DFT results

compound  symmetry  method  bulk modulus B0 [GPa]
ordered Sn0.25Ge0.375Si0.375  R3m  PBEsol  66
LaCo2Sn2B  P4/mmm  PET-OMat-S (machine-learned potential)  103
LiY2O3H  Immm  PBEsol  156
PbZn3Hg2S5Se  Cm  PET-MAD-S 1.6 (machine-learned potential)  51
B4P2AsSb  P-4m2  GFN1-xTB (tight binding)  148
ordered Cd0.25Zn0.75O  R3m  SevenNet-l3i5 (machine-learned potential)  122
EuLa2Ga3  P4/mmm  PET-OMat-S (machine-learned potential)  45
Sc2CoAl8  P4/mmm  PBEsol  100
ordered CdGe0.5Si0.5As1.5P0.5  P1  PET-OMAD-S (machine-learned potential)  65
AuGaS2  Cc  r2SCAN  32
GdLuCo2Si2  Imma  r2SCAN  102
ordered CdS0.25Te0.625Se0.125  P1  Stillinger-Weber (force field)  48
ordered In0.5Al0.25Ga0.25Te  P1  PBEsol  23
Al5P3Sb2  Imm2  PBEsol  70
CoNi2Fe3  C2/m  PBEsol  192
K2GaH5  P4/mmm  PET-MAD-S 1.6+D3(BJ) (machine-learned potential)  19
ordered YSb0.2As0.8  Immm  SevenNet-0 (machine-learned potential)  70
La2AuZnSi2  P-6m2  SevenNet-0 (machine-learned potential)  75
MgPbSn2Te4  P2/m  PBEsol  47
ZnInGa3  Cm  HSE06  52
FeOsRhGe  F-43m  HSE06  245
MnCoPtAl  F-43m  HSE06  152
Zr4CoAg  P4/mmm  EAM (force field)  108
Hf2CN4  P-3m1  PBEsol  177